Computed values

With SevenNet-0 (machine-learned potential), we obtain for Ga substituting for Al (6-fold site) in Pt2Al3 (space group P-3m1, trigonal) (1-in-18 replacement) a ΔE_sub of 0.7 eV.